{"compound": "marcasite-type cobalt diantimonide", "system": "conduction electrons", "method": "HSE06 + SOC", "Seebeck coefficient at 600 K and a carrier concentration of 1e+18 cm⁻³ [uV/K]": 0, "Seebeck coefficient at 600 K and a carrier concentration of 1e+19 cm⁻³ [uV/K]": 0, "Seebeck coefficient at 600 K and a carrier concentration of 1e+20 cm⁻³ [uV/K]": 0, "Seebeck coefficient at 600 K and a carrier concentration of 1e+21 cm⁻³ [uV/K]": -2}
{"compound": "Mn5Si3-type Y5Si3", "method": "r2SCAN", "temperature derivative of thermal pressure in the a direction at 300 K [MPa/K]": 2.0, "thermal pressure slope ∂Pth/∂T along b at 300 K [MPa/K]": 2.0, "∂Pc/∂T at constant strain at 300 K [MPa/K]": 2.1}